| Compound | System | Functional | Remark | Result |
|---|---|---|---|---|
| amorphous W4N with one added In atom | relaxed from the largest voids, site-averaged | r2SCAN | a learned potential made the glass | electrons lost by In at the lowest-barrier hop's transition state (Bader analysis) 0.12 e; Bader atomic volume of In at the saddle point of the lowest-barrier jump 17.0 Å^3; on-site magnetic moment of indium at the saddle point of the lowest-activation-energy hop 0 Bohr magnetons; distance from In to its nearest atom at the easiest hop's saddle 2.40 angstrom |
| NH2/NH-terminated β-Si3N4(0001) (6.0 NH2/nm², 6.0 NH/nm²) | etch step (*N)2(*NH)HfF + HF(g) → (*N)2HfF2···*NH2 (HF adding across the Hf-N back bond (to *NH); Hf in place of the reacting Si atom; the site also has a dative bond to *NH), 1.50 nm² supercell | HSE06-D3(BJ)//r²SCAN+rVV10 | not checked against measurements | reactant adsorption energy (negative if bound) -0.70 eV; ΔE_rxn from isolated reactants to product -1.52 eV |
| (101) α-cristobalite SiO2 bearing 4.9 CH3 groups bonded to Si per nm² | etch step (*O)3Si(CH3) + HF(g) + HF(g) → (*O)2SiF(CH3) + *OH + HF(g) (HF breaking the Si-O back bond, with a second HF as the proton's relay), 1.63 nm² supercell | r²SCAN+rVV10 | - | zero-point vibrational energy (ZPVE) correction to the coadsorption energy of the two unreacted molecules 0.16 eV; ΔZPE of reaction (isolated reactants to isolated products) 0.13 eV |
| short-circuited capacitor of tetragonal P4mm PbTiO3(001) with Co-terminated CoAl(001) electrodes | 16-cation-plane film, TiO2-terminated at the bottom and PbO-terminated at the top, CoAl (CsCl type) strained to the film in-plane lattice, sharp interfaces, single domain, polarization down, away from the top electrode | LDA on r²SCAN+rVV10 geometries | the same calculation in HSE06 missed its lab check; sensitive to spin; carriers spilled into the film in r2SCAN+rVV10, so barriers and fields reflect a pinned band edge, not the interface | electron Schottky barrier height with polarization pointing away from the interface 0.50 eV; φBn at the interface where P points from the film into the electrode -0.36 eV; hole Schottky barrier height with polarization pointing away from the interface 1.10 eV; hole Schottky barrier height with polarization pointing toward the interface 1.96 eV |